According to rev-vdW-DF2//r²SCAN+rVV10, the reaction [C5H7O2]* + MoOF4 → F* + [C5H7O2]MoOF3 at a full inhibitor layer of acetylacetone (enol) (bound by Hacac + NH2* → C5H7O2* + NH3; 3.4 per nm²) on amorphous Si3N4 with 4.3 NH2 and 4.3 NH per nm² (1.16 nm² cell) (remark: not checked against measurements; its edge-sharing tetrahedra may be unusually reactive; one patch of a glass that a learned potential made; the slab has a lower form) has a transition-state energy (relative to the separated reactants) of 2.10 eV, an activation barrier (from the adsorbed state) of 3.22 eV, a reaction energy (from the separated reactants to the adsorbed products) of -0.50 eV and a reaction energy (from the separated reactants to the separated products) of -0.74 eV.
According to rev-vdW-DF2//r²SCAN+rVV10, the reaction [C2H5O]* + MoCl5 → Cl* + [C2H5O]MoCl4 at a full inhibitor layer of ethanol (bound by EtOH + OH* → C2H5O* + H2O; 4.7 per nm²), less one molecule per cell, on amorphous Ta2O5 surface with an OH density of 4.7 nm⁻² (1.27 nm² of surface per supercell) (remark: not checked against measurements; from a constrained structure, not a true saddle; one patch of a glass that a learned potential made; the slab has a lower form; the top may be a constrained point on the way into the layer) has a transition-state energy (relative to the separated reactants) of -0.30 eV.
According to rev-vdW-DF2//r²SCAN+rVV10, the reaction [CH3S]* + HfCp(NMe2)3 → NMe2* + [CH3S]Hf(C5H5)(NMe2)2 (HfCp(NMe2)3 = (cyclopentadienyl)tris(dimethylamido)hafnium) at a full inhibitor layer of methanethiol (bound by MeSH → CH3S* + ½ H2; 8.1 per nm²) on bare W(110) (1.48 nm² cell) (remark: not checked against measurements; from a constrained structure, not a true saddle) has a transition-state energy (relative to the separated reactants) of 5.19 eV and an activation barrier (from the adsorbed state) of 5.81 eV.
At the rev-vdW-DF2//r²SCAN+rVV10 level, the reaction Hf(MeCp)2Me(OMe) → C14H19HfO* + H* (by C-H scission; Hf(MeCp)2Me(OMe) = methoxo(methyl)bis(methylcyclopentadienyl)hafnium) at a full inhibitor layer of (dimethylamino)trimethylsilane (bound by SiMe3(NMe2) → SiC5H14N* + ½ H2; 1.9 per nm²), less one molecule per cell, on Ru (0001), bare (1.57 nm² of surface per supercell) (remark: not checked against measurements; an unconfirmed saddle; other bonds change too; the inhibitors move aside, over an unknown barrier) shows a transition-state energy (relative to the separated reactants) of -1.10 eV and a shift of the transition-state energy by the inhibitor (inhibited less uninhibited surface, each at its best site) of 0.63 eV.
At the rev-vdW-DF2//r²SCAN+rVV10 level, the reaction MoOCl4 → MoCl4* + O* at a full inhibitor layer of butanethiol (bound by BuSH → C4H9S* + ½ H2; 5.9 per nm²) on Mo (110), bare (1.54 nm² of surface per supercell) (remark: not checked against measurements; the inhibitors move aside, over an unknown barrier; the top may be a constrained point on the way into the layer) shows a transition-state energy (relative to the separated reactants) of -0.24 eV and a shift of the transition-state energy by the inhibitor (inhibited less uninhibited surface, each at its best site) of 5.42 eV.
According to ωB97M-V//r²SCAN+rVV10, the reaction [C6H6N]* + Mo(MeCp)(CO)2(NO) → [C6H6N]Mo(MeCp)(CO)(NO)* + CO (Mo(MeCp)(CO)2(NO) = dicarbonyl(methylcyclopentadienyl)(nitrosyl)molybdenum) at a full inhibitor layer of aniline (bound by aniline + OH* → C6H6N* + H2O; 4.5 per nm²), less one molecule per cell, on amorphous Al2O3 surface with an OH density of 7.2 nm⁻² (1.11 nm² of surface per supercell) (remark: not checked against measurements; an unconfirmed saddle; one patch of a glass that a learned potential made; the slab has a lower form) has a transition-state energy (relative to the separated reactants) of 1.09 eV and an activation barrier (from the adsorbed state) of 1.81 eV.
According to r²SCAN+rVV10, the reaction O-H* + MoF6 → O-MoF5* + HF at a full inhibitor layer of ethanol (bound by EtOH + OH* → C2H5O* + H2O; 3.4 per nm²) on amorphous SiO2 surface with an OH density of 4.1 nm⁻² (1.45 nm² of surface per supercell) (remark: not checked against measurements; one patch of a glass that a learned potential made; the slab has a lower form) has a transition-state energy (relative to the separated reactants) of 1.03 eV, an activation barrier (from the adsorbed state) of 1.45 eV, a reaction energy (from the separated reactants to the adsorbed products) of 0.12 eV and a reaction energy (from the separated reactants to the separated products) of 0.53 eV.
According to r²SCAN+rVV10, the reaction MoO2Cl2 → MoO2Cl* + Cl* at a full inhibitor layer of ethanethiol (bound by EtSH → C2H5S* + ½ H2; 5.0 per nm²), less one molecule per cell, on TiN(100) (clean surface) (1.78 nm² of surface per supercell) (remark: not checked against measurements; from a constrained structure, not a true saddle; the inhibitors move aside, over an unknown barrier) has a transition-state energy (relative to the separated reactants) of -2.35 eV and a shift of the transition-state energy by the inhibitor (inhibited less uninhibited surface, each at its best site) of 1.60 eV.
At the HSE06-D3(BJ)//r²SCAN+rVV10 level, the reaction Hf(NEtMe)4 → HfC12H32N4(H)* (in which the surface's O-H bond parts, with what it took from the surface in brackets; Hf(NEtMe)4 = tetrakis(ethylmethylamido)hafnium) at a full inhibitor layer of aniline (bound by aniline + OH* → C6H6N* + H2O; 4.2 per nm²), less one molecule per cell, on amorphous HfO2 surface with an OH density of 6.7 nm⁻² (1.19 nm² of surface per supercell) (remark: not checked against measurements; one patch of a glass that a learned potential made) shows a transition-state energy (relative to the separated reactants) of -0.72 eV, a shift of the transition-state energy by the inhibitor (inhibited less uninhibited surface, each at its best site) of 1.03 eV and a reaction energy (from the separated reactants to the adsorbed products) of -1.18 eV.
At the ωB97M-V//r²SCAN+rVV10 level, the reaction SiMe2(NMe2)2 → SiMe2(NMe2)* + NMe2* (SiMe2(NMe2)2 = bis(dimethylamino)dimethylsilane) on hydroxylated m-ZrO2(-111) surface (4.5 bridging OH/nm²) (1.33 nm² of surface per supercell) (remark: r2SCAN+rVV10 missed its lab check on barriers; a lower path may exist) shows a transition-state energy (relative to the separated reactants) of 0.05 eV.
According to r²SCAN+rVV10, the reaction [C5HF6O2]* + Hf(NMe2)4 → NMe2* + [C5HF6O2]Hf(NMe2)3* (Hf(NMe2)4 = tetrakis(dimethylamido)hafnium) at a full inhibitor layer of hexafluoroacetylacetone (enol) (bound by Hhfac → C5HO2F6* + ½ H2; 2.7 per nm²) on Cu (111), bare (1.48 nm² of surface per supercell) (remark: not checked against measurements; from a constrained structure, not a true saddle) has a transition-state energy (relative to the separated reactants) of 1.03 eV and an activation barrier (from the adsorbed state) of 1.67 eV.
According to r²SCAN on r²SCAN+rVV10 geometries, the reaction P-O + H2O → P-OH + H-O of one molecule with one P-O bond in PSG with a 1:8 P:Si atomic ratio (modeled as Si32P4O74) (attack on P in one PO4 unit, breaking a representative 1.54 Å bond to the O that bridges 1 P and 1 Si at 157°) (remark: barely checked against measurements; the glass is a bond-switching model; probably about 0.2 eV too low, to judge by coupled cluster on molecules; the highest of 2 saddles; the H passes by way of another atom; a higher saddle may lie on the way) has a transition-state energy (relative to the free gas and the empty glass) of 1.49 eV.